DFT results

DFT-r2SCAN run on KLiCdS₂ in P3m1 finished: volume = 23.3 Å³ per atom